Computed values

At the PBEsol ΔSCF on HSE06 geometries level, a Ga atom (bonded to 1 O at 1.89 Å, 1 Cl at 2.26 Å and 2 As at 2.45 to 2.53 Å; bonded to the added Cl; 0.6 Å into the In0.5Ga0.5As from the interface) at a Ga dangling bond (backed by two As and one O) with added Cl (charge 0; 0.1 Å into the In0.5Ga0.5As from the interface) in a stack of Al₂O₃ on the cation-terminated (001) face of In₀.₅Ga₀.₅As (remark: atoms' shifts narrowly missed their lab check; one small model of the interface; the alloy is an ordered stand-in) shows a core-level Ga 2p binding-energy shift (relative to the mean line inside the In0.5Ga0.5As without the defect) of 0.40 eV, an initial-state part of the Ga 2p shift (relative to the mean line inside the In0.5Ga0.5As without the defect) of -0.07 eV and a final-state (screening) part of the Ga 2p shift (relative to the mean line inside the In0.5Ga0.5As without the defect) of 0.47 eV.
According to r²SCAN ΔSCF, a Ga atom (with a share of the trapped electrons; neighbours O at 1.91, 1.91 and 1.94 Å; nearest metal Ga at 2.45 Å; 1.66 Å from the defect) at an O vacancy holding one H (charge -1; as H on metal; the missing O was bonded to 3 Ga; nearest metals Ga at 1.5 Å, Ga at 1.7 Å, Ga at 2.0 Å, Ga at 3.1 Å and Ga at 3.3 Å) in Ga₂O₃ with an amorphous structure (remark: not checked against measurements; a learned potential made the glass; metals trap two of the electrons; without the cell's charged background, about 0.2 eV higher per unit of positive charge) has a core-level Ga 2p binding-energy shift (relative to its element's mean in the defect-free film) of -0.69 eV.
According to r²SCAN ΔSCF, a Ga atom (with a share of the trapped electrons; neighbours O at 1.85, 1.87 and 1.89 Å; nearest metal In at 2.79 Å; 1.69 Å from the defect) at an O vacancy (charge 0; the missing O was bonded to 2 In and 1 Ga; nearest metals In at 1.6 Å, Ga at 1.7 Å, In at 2.6 Å, In at 3.3 Å and In at 3.6 Å) in amorphous oxide of In and Ga in the atomic ratio 2:1 (remark: not checked against measurements; a learned potential made the glass) has a core-level Ga 2p binding-energy shift (relative to its element's mean in the defect-free film) of -0.60 eV.
According to r²SCAN ΔSCF, a Ga atom (neighbours O at 1.83, 1.84 and 1.91 Å; H at 1.64 Å; nearest metal Zn at 3.16 Å; 1.64 Å from the defect) at interstitial H (charge -1; as H on metal; nearest metals Ga at 1.6 Å, Zn at 1.8 Å, Zn at 3.0 Å, Ga at 3.4 Å and Ga at 3.4 Å) in amorphous oxide of Ga and Zn in the atomic ratio 2:1 (remark: not checked against measurements; a learned potential made the glass; usually not the lowest form at this charge; without the cell's charged background, about 0.2 eV higher per unit of positive charge) has a core-level Ga 2p binding-energy shift (relative to its element's mean in the defect-free film) of -0.44 eV.